Simulation summary

DFT-PBE gives Sn$_{3}$PbBa$_{2}$O$_{9}$ (P4/mmm) (+3% strain along [100], no Poisson relaxation) a theoretical bandgap energy of 0.31 eV.

r2SCAN+rVV10 gives ordered Sn$_{0.5}$Si$_{0.5}$O$_{2}$ (Cmmm) ((010) in-plane biaxial strain of +1%) an effective mass of electrons of 0.28 m0.

DFT-PBE predicts that In$_{2}$AgLiS$_{4}$ (I-4) has a theoretical smallest valence-to-conduction band gap at the same k-point of 1.237 eV.

MACE-MPA-0 (machine-learned potential) gives Ta$_{2}$LuScO$_{8}$ (P2) a shear modulus (VRH average) of 64.02 GPa, a Young's modulus (Voigt–Reuss–Hill average) of 169.3 GPa, a ν$_{H}$ of 0.322, a longitudinal sound velocity v$_{l}$ (polycrystalline) of 5.534 km s⁻¹, a S-wave velocity of the polycrystalline material of 2.834 km s⁻¹ and an elastic-constant Debye temperature T$_{D}$ of 409.2 K.

DFT-PBE gives VTaZrSc (Pmm2) an E$_{form}$ of 0.26 eV/atom.

PBE+rVV10L gives zinc-blende niobium nitride an average DOS within approximately ±0.2 eV of the Fermi level of 0.702 states/eV per atom, a Fermi-surface average of v$_{F}$ of 3.757 10⁵ m/s and an energy per atom referenced to the WC-type structure of 462.9 meV atom⁻¹.

revTPSS gives SnTiSrBaO$_{6}$ (P4mm) (remark: doubtful) a hole effective mass (harmonic mean over directions) of 1.221 m0.

PET-OMat-S (machine-learned potential) predicts that L10 CuAu ((001) in-plane biaxial strain of +1%) (remark: without LO-TO splitting) has a highest optical phonon frequency at Γ of 186 cm⁻¹.

DFT-PBEsol predicts that Ag2TaAsO6 (R-3) has a hole effective mass (harmonic mean over directions) of 1.842 m0.

DFT-PBEsol predicts that SnMgPb$_{4}$Te$_{6}$ (P-3m1) has a hole effective mass (harmonic mean over directions) of 0.123 m0.

DFT (LDA) predicts that CrVTi$_{4}$C$_{4}$ (C2/m) ((001) in-plane biaxial strain of -3.6%) has a distance from carbon to the furthest atom in its first coordination sphere of 2.032 Å and an out-of-plane strain normal to (001) of 1.884 %.

GLLB-SC predicts that Zn3S2Se (P3m1) (+3% biaxial strain in the (0001) plane) has a hole effective mass (harmonic mean over directions) of 0.437 m0.

Stillinger-Weber (force field) predicts that Cd2HgZnTe4 (P3m1) (P3m1 order with 10% unlike pairs) has an atomic volume of 32.4 Å3/atom.

DFT-PBE predicts that ordered Zr$_{0.5}$Ti$_{0.5}$H (Pmmm) has an atomic volume of 11.6 Å3/atom.

PBE+D3(BJ) gives SnTa$_{4}$Se$_{10}$ (R3m) (+2.4% equibiaxial strain in (0001), other strain components zero) (remark: doubtful) an average DOS within approximately ±0.4 eV of the Fermi level of 0.628 states/eV per atom.

DFT-PBEsol predicts that Rb2PdF6 (Fm-3m) (-3% biaxial strain in the (001) plane, other dimensions held) has a strain energy per atom of 4.802 meV atom⁻¹ and a half-trace of the in-plane stress tensor (compression negative) of -1.480 GPa.

TPSS gives cadmium pyroniobate (Fd-3m) (remark: doubtful) a hole effective mass (harmonic mean over directions) of 1.566 m0.

PET-OMAD-S (machine-learned potential) gives Hf$_{6}$CN$_{3}$ (Pm) ((100) in-plane biaxial strain of +1.5%) an atomic volume of 14.1 Å3/atom.

MACE-MPA-0 (machine-learned potential) predicts that In$_{2}$Pt (Fm-3m) has an E$_{form}$ of -0.50 eV/atom.

DFT-PBE predicts that ZrTaGe2 (No. 47) (lattice parameters set to ZrTaSi2 values) has an average DOS within approximately ±0.2 eV of the Fermi level of 0.499 states/eV per atom, a shear modulus (VRH average) of 70.66 GPa, a Young's modulus (Voigt–Reuss–Hill average) of 186.9 GPa, a ν$_{H}$ of 0.322, a longitudinal sound velocity v$_{l}$ (polycrystalline) of 5.136 km s⁻¹ and a S-wave velocity of the polycrystalline material of 2.629 km s⁻¹.

BLYP predicts that a free-standing 2D crystal of tungsten disulfide has an ionization energy of 5.42 eV.

vdW-DF predicts that beta-lead fluoride ((001) in-plane biaxial strain of -1.2%) has a strain energy per atom of 1.757 meV atom⁻¹ and a half-trace of the in-plane stress tensor (compression negative) of -1.133 GPa.

DFT-PBEsol predicts that Nb2O5 (Pbam) (+1% uniaxial strain along [010]) (remark: without LO-TO splitting) has a highest optical phonon frequency at Γ of 980 cm⁻¹. Measurements on unstrained Nb2O5 (H, P2/m) find a highest zone-centre phonon of 995 cm⁻¹ (298 K).

DFT-PBE gives Al$_{4}$TaTi (Imma) ((100) in-plane biaxial strain of +2.4%) an average DOS within approximately ±0.4 eV of the Fermi level of 0.492 states/eV per atom.